Crystal & Symmetry & Case & Functional & Remark & Maximum zone-center phonon frequency (no LO-TO splitting) [cm⁻¹] \\
\hline
AlSiCN & P3m1 & (11-20)-plane biaxial strain: -3% & r2SCAN & without LO-TO splitting & 851 \\
Hg2Zn3S2Te3 & R3m & - & PET-OMat-S (machine-learned potential) & without LO-TO splitting & 299 \\
TaPt8 & I4/mmm & uniaxial ε_[100] = +1.6%, ε_⊥ = 0 & EAM (force field) & without LO-TO splitting & 140 \\
ScZn5 & F-43m & using the ScCu5 cell parameters & r2SCAN & without LO-TO splitting & 389 \\